DFT results

c-elemental silicon, Au_Si-F_i pair, in its lowest form at each charge by DFT-HSE06 (remark: the spin is unsure; it may have changed its form) -> defect level (+1/0) above Ev with -2% biaxial strain in the (001) plane, in the energetically preferred orientation 0.362 eV, defect level (+1/0) above Ev with +2% biaxial strain in the (001) plane, in the energetically preferred orientation 0.243 eV